DFT results

## Hf(NEtMe)4 adsorbed on fluorinated rutile SnO2(110), with 4.7 terminal F and 4.7 bridging F per nm², molecular adsorption, coverage 0.58 nm⁻²
r2SCAN+rVV10 results
remark: a lower structure may have been missed; at best metastable, as a reacted form is lower in r2SCAN+rVV10
shortest bond length between an Hf atom of the adsorbate and an F atom of the surface: 2.15 Å
largest adsorption-induced change in Hf-N bond length: 0.235 Å
largest adsorption-induced change in C-N bond length: 0.022 Å
largest adsorption-induced change in C-H bond length: -0.015 Å